Simulation summary

Crystal & System & Theory & Remark & Zr-91 spin-dipolar hyperfine constant A_dip (A∥ = A_iso + 2A_dip) [MHz] \\
\hline
monoclinic zirconia & Ti_Zr-Vac_O complex, charge +1, spin 1/2, on the O site with 3 Zr at a mean 2.09 Å, about C1 symmetry, nucleus: Zr with 7 O at 2.07 to 2.31 Å, 3.34 Å from the atom with the most spin & HSE06 & hardly checked against measurements for such a metal; the isotropic part lacks core polarization & -0.45 \\